With rev-vdW-DF2//r2SCAN+rVV10, we obtain for the reaction Hf(NMe2)4 → C8H23HfN4* + H* (by C-H scission; Hf(NMe2)4 = tetrakis(dimethylamido)hafnium) at a full inhibitor layer of aniline (bound by aniline → C6H6N* + ½ H2; 3.4 per nm²) on bare W-terminated (0001) WC (0.88 nm² periodic slab model) (remark: not checked against measurements; crowded by its periodic images; from a constrained structure, not a true saddle; the layer has a lower form) an activation barrier (from the adsorbed state) of 2.23 eV.

Calculations on the reaction Ru(acac)2* + H2 → RuH(acac)* + Hacac on amorphous MoO3 with 4.1 OH per nm² (a model of molybdenum's native oxide), carrying the product of O-H* + Ru(acac)3 → O-Ru(acac)2* + Hacac (1.46 nm² surface unit cell, gas-phase pressure of 10 Pa) with transition-state theory on r2SCAN+rVV10 (remark: not checked against measurements; one patch of a glass that a learned potential made; the precursor's own reaction is doubtful) yield a Arrhenius activation energy of the reaction from the adsorbed state (250 °C) of 1.45 eV, a log10 of the prefactor of the reaction from the adsorbed state in s⁻¹ (250 °C) of 10.0, a log10 of the rate constant of the reaction from the adsorbed state in s⁻¹ (250 °C) of -4.0, a log10 of the reverse rate constant in s⁻¹ (250 °C) of 1.5, a Arrhenius activation energy of desorption of the gaseous product (250 °C) of 1.93 eV and a log10 of the prefactor of desorption of the gaseous product in s⁻¹ (250 °C) of 18.6.

With transition-state theory on HSE06-D3(BJ)//r2SCAN+rVV10, we obtain for the reaction O-H* + Hf(NO3)4 → O-Hf(NO3)3* + HNO3 at a full inhibitor layer of aniline (bound by aniline + OH* → C6H6N* + H2O; 4.2 per nm²), less one molecule per cell, on amorphous HfO2 surface with an OH density of 6.7 nm⁻² (1.19 nm² surface unit cell, gas-phase pressure of 10 Pa) (remark: not checked against measurements; from a constrained structure, not a true saddle; one patch of a glass that a learned potential made; with estimated vibrations) a log10 of the net rate per site in s⁻¹, ignoring competing reactions (150 °C) of -3.3, a log10 of the net rate per site in s⁻¹, ignoring competing reactions (250 °C) of -3.4 and a log10 of the net rate per site in s⁻¹, ignoring competing reactions (350 °C) of -3.4.

Calculations on the reaction AlH3(NMe3) → AlH2(NMe3)* + H* (AlH3(NMe3) = trihydrido(trimethylamine)aluminium) at a full inhibitor layer of aniline (bound by aniline → C6H6N* + ½ H2; 5.4 per nm²) on clean Cu(111) surface (1.48 nm² surface unit cell, gas-phase pressure of 10 Pa) with transition-state theory on optB88-vdW//r2SCAN+rVV10 (remark: not checked against measurements; a lower path may exist; from a constrained structure, not a true saddle; the final products' energy is unknown; with estimated vibrations) yield a log10 of the net rate per site in s⁻¹, ignoring competing reactions (150 °C) of -40.5, a log10 of the net rate per site in s⁻¹, ignoring competing reactions (250 °C) of -32.8 and a log10 of the net rate per site in s⁻¹, ignoring competing reactions (350 °C) of -27.5.

With rev-vdW-DF2//r2SCAN+rVV10, we obtain for the reaction [C6H13F3NSi]* + Hf(NMe2)4 → NMe2* + [C6H13F3NSi]Hf(NMe2)3* (Hf(NMe2)4 = tetrakis(dimethylamido)hafnium) at a full inhibitor layer of (dimethylamino)dimethyl(3,3,3-trifluoropropyl)silane (bound by SiMe2(C2H4CF3)(NMe2) → SiC6H13NF3* + CH3*; 1.3 per nm²) on clean W(110) surface (1.48 nm² periodic slab model) (remark: not checked against measurements; an unconfirmed saddle; the reference layer relaxed to a lower form) a transition-state energy (relative to the separated reactants) of 1.65 eV and an activation barrier (from the adsorbed state) of 2.61 eV.

Calculations on MoO2Cl2 adsorbed on a full inhibitor layer of (dimethylamino)trimethylsilane (bound by SiMe3(NMe2) → SiC5H14N* + ½ H2; 1.9 per nm²), less one molecule per cell, on distorted cubic TaN(100), bare (1.54 nm² surface unit cell, gas-phase pressure of 10 Pa) with transition-state theory on optB88-vdW//r2SCAN+rVV10 (remark: not checked against measurements; a better pose may have been missed; its electronic state is in doubt; the ideal slab's distortion is peculiar to this cell; with estimated vibrations) yield a log10 of the equilibrium fractional coverage by the intact molecule, ignoring reactions (400 °C) of 0.0.

With r2SCAN+rVV10, we obtain for the reaction Al(iBu)3 → Al(iBu)2* + iBu* (Al(iBu)3 = triisobutylaluminium) at a full inhibitor layer of aniline (bound by aniline → C6H6N* + ½ H2; 1.9 per nm²), less one molecule per cell, on clean Ru(0001) surface (1.57 nm² periodic slab model) (remark: not checked against measurements; from a constrained structure, not a true saddle) a transition-state energy (relative to the separated reactants) of -2.45 eV.

With transition-state theory on r2SCAN+rVV10, we obtain for the reaction [C6H6N]* + TiBr4 → Br* + [C6H6N]TiBr3 at a full inhibitor layer of aniline (bound by aniline → C6H6N* + ½ H2; 4.5 per nm²) on clean TiN(100) (1.78 nm² surface unit cell, gas-phase pressure of 10 Pa) (remark: not checked against measurements; other bonds change too; with estimated vibrations) a log10 of the net rate per site in s⁻¹, ignoring competing reactions (250 °C) of -15.8, a log10 of the net rate per site in s⁻¹, ignoring competing reactions (400 °C) of -12.5 and a log10 of the net rate per site in s⁻¹, ignoring competing reactions (550 °C) of -10.4.

Calculations on the reaction O-H* + Ru(tmm)(CO)3 → O-Ru(CO)3(tmm·H)* (Ru(tmm)(CO)3 = tricarbonyl(trimethylenemethane)ruthenium) at a full inhibitor layer of (dimethylamino)trimethylsilane (bound by SiMe3(NMe2) + H* → SiC3H9* + C2H7N; 2.5 per nm²), less one molecule per cell, on α-cristobalite SiO2(101) slab terminated by single silanols at a coverage of 4.9 nm⁻² (1.63 nm² surface unit cell, gas-phase pressure of 10 Pa) with transition-state theory on r2SCAN+rVV10 (remark: not checked against measurements; with estimated vibrations) yield a Arrhenius activation energy of the reaction from the adsorbed state (250 °C) of 1.14 eV, a log10 of the prefactor of the reaction from the adsorbed state in s⁻¹ (250 °C) of 12.1, a log10 of the rate constant of the reaction from the adsorbed state in s⁻¹ (250 °C) of 1.2, a log10 of the reverse rate constant in s⁻¹ (250 °C) of 2.4 and a log10 of the forward rate per site in s⁻¹, ignoring the reverse reaction (250 °C) of -6.0.

With transition-state theory on rev-vdW-DF2//r2SCAN+rVV10, we obtain for the reaction WOCl4 → WOCl3* + Cl* at a full inhibitor layer of aniline (bound by aniline + OH* → C6H6N* + H2O; 4.5 per nm²), less one molecule per cell, on amorphous Al2O3 surface with an OH density of 7.2 nm⁻² (1.11 nm² surface unit cell, gas-phase pressure of 10 Pa) (remark: not checked against measurements; from a constrained structure, not a true saddle; one patch of a glass that a learned potential made; the product can fall back, so it assumes a further step that takes 1 s; the slab has a lower form; with estimated vibrations) a log10 of the net rate per site in s⁻¹, ignoring competing reactions (250 °C) of -27.6, a log10 of the net rate per site in s⁻¹, ignoring competing reactions (400 °C) of -24.8 and a log10 of the net rate per site in s⁻¹, ignoring competing reactions (550 °C) of -23.0.

Calculations on the initial uptake of tricarbonyl(trimethylenemethane)ruthenium with no inhibitor on bare CoSi2(111), ending in a Si-Co-Si trilayer versus amorphous SiO2 with 4.1 OH per nm² (P_prec = 10 Pa) with transition-state theory on rev-vdW-DF2//r2SCAN+rVV10 (no better than guessing on published processes) (remark: this method missed its lab check on sticking probabilities; first steps on ideal surfaces, not a film's selectivity; one patch of a glass that a learned potential made; the limits are for a further step that takes 1 s or no time; the reference surface relaxed to a lower form; the slab has a lower form; this approach missed its lab check on selectivity; uptake on CoSi2(111) may be too high) yield a lower limit of log10 of the uptake rate on CoSi2(111) over that on SiO2 (250 °C) of 7.9, a lower limit of log10 of the uptake rate on CoSi2(111) over that on SiO2 (350 °C) of 7.0, a upper limit of log10 of the uptake rate on CoSi2(111) over that on SiO2 (250 °C) of 10.3 and a upper limit of log10 of the uptake rate on CoSi2(111) over that on SiO2 (350 °C) of 11.0.

With optB88-vdW//r2SCAN+rVV10, we obtain for the reaction N-H* + Ir(acac)3 → N-Ir(acac)2* + Hacac (Ir(acac)3 = tris(acetylacetonato)iridium) on amorphous Si3N4 film surface with NH2 and NH site densities of 4.3 and 4.3 nm⁻², respectively (2.33 nm² periodic slab model) (remark: r2SCAN+rVV10 missed its lab check on barriers; its edge-sharing tetrahedra may be unusually reactive; one patch of a glass that a learned potential made; the slab has a lower form) an activation barrier (from the adsorbed state) of 1.69 eV and a transition-state energy (relative to the separated reactants) of 0.46 eV.

With optB88-vdW//r2SCAN+rVV10, we obtain for the reaction O-H* + MoCl5 → O-MoCl4* + HCl at a full inhibitor layer of aniline (bound by aniline + OH* → C6H6N* + H2O; 3.3 per nm²), less one molecule per cell, on La2O3(0001) (hexagonal, hydroxylated, 10.0 OH/nm²) (1.20 nm² periodic slab model) (remark: not checked against measurements; other bonds change too; the slab has a lower form; the surface has many forms, and lower ones may exist) a reaction energy (from the separated reactants to the separated products) of -1.82 eV.

Calculations on MoO2Cl2 adsorbed on a full inhibitor layer of phenylphosphonic acid (bound by PhPO3H2 → PC6H6O3* + ½ H2; 2.0 per nm²) on bare Mo(110) (1.54 nm² cell) with optB88-vdW//r2SCAN+rVV10 (remark: not checked against measurements) yield a molecular adsorption energy (negative if bound) of -2.31 eV.

Calculations on the reaction [C4H9O3P]H* + HfCl4 → [C4H9O3P]HfCl3* + HCl at a full inhibitor layer of butylphosphonic acid (bound by BuPO3H2 → PC4H10O3* + H*; 2.8 per nm²) on native cobalt oxide, modelled as wurtzite CoO(0001) with 5.7 bridging OH/nm² (1.40 nm² periodic slab model) with optB88-vdW//r2SCAN+rVV10 (remark: not checked against measurements; a chelated product may be lower; this method nearly closes the oxide's gap) yield a reaction energy (from the separated reactants to the adsorbed products) of -1.82 eV and a reaction energy (from the separated reactants to the separated products) of -1.29 eV.

Calculations on the reaction Si-H* + MoOCl4 → Si-(MoOCl4·H)* on hydrogen-terminated silicon (110) surface with one H atom on each topmost Si (1.25 nm² surface unit cell, gas-phase pressure of 10 Pa) with transition-state theory on rev-vdW-DF2//r2SCAN+rVV10 (remark: this method missed its lab check on sticking probabilities; an electron probably moves on adsorption; the path was followed in a higher electronic state; the product can fall back, so it assumes a further step that takes 1 s; with estimated vibrations) yield a log10 of the net rate per site in s⁻¹, ignoring competing reactions (150 °C) of -8.8, a log10 of the net rate per site in s⁻¹, ignoring competing reactions (250 °C) of -9.2, a log10 of the net rate per site in s⁻¹, ignoring competing reactions (350 °C) of -9.5 and a log10 of the net rate per site in s⁻¹, ignoring competing reactions (450 °C) of -9.6.

Calculations on the reaction O-H* + MoCl5 → O-MoCl4* + HCl at a full inhibitor layer of trimethoxy(propyl)silane (bound by Si(nPr)(OMe)3 + H* → SiC5H13O2* + CH4O; 1.6 per nm²) on amorphous Ta2O5 surface with an OH density of 4.7 nm⁻² (1.27 nm² periodic slab model) with r2SCAN+rVV10 (remark: one patch of a glass that a learned potential made; the slab has a lower form) yield a reacting H-Cl distance at the transition state of 1.52 Å, a reacting Mo-O distance at the transition state of 1.92 Å, a reacting O-H distance at the transition state of 1.26 Å and a reacting Mo-Cl distance at the transition state of 2.68 Å.

Calculations on the reaction MoCl5 → MoCl4* + Cl* (opening one of the surface's Si-Ge bonds) on Si0.5Ge0.5(100) with Si–Ge dimers each carrying OH on the Si and H on the Ge, the OH alternating sides along the row (1.22 nm² surface unit cell, gas-phase pressure of 10 Pa) with transition-state theory on HSE06-D3(BJ)//r2SCAN+rVV10 (remark: r2SCAN+rVV10 missed its lab check on sticking probabilities; its electronic state is in doubt; one random arrangement of the alloy; with estimated vibrations) yield a log10 of the rate constant of the reaction from the adsorbed state in s⁻¹ (250 °C) of 4.4.

With r2SCAN+rVV10, we obtain for the reaction O-H* + MoO2Cl2 → O-MoO2Cl* + HCl at a full inhibitor layer of butylphosphonic acid (bound by BuPO3H2 + OH* → PC4H10O3* + H2O; 1.4 per nm²), less one molecule per cell, on amorphous WO3 with 4.1 OH per nm² (a model of tungsten's native oxide) (1.46 nm² cell) (remark: not checked against measurements; a lower path may exist; from a constrained structure, not a true saddle; one patch of a glass that a learned potential made; the constraint may raise the top) a transition-state energy (relative to the separated reactants) of -0.03 eV, an activation barrier (from the adsorbed state) of 0.84 eV and a shift of the transition-state energy by the inhibitor (inhibited less uninhibited surface, each at its best site) of 0.26 eV.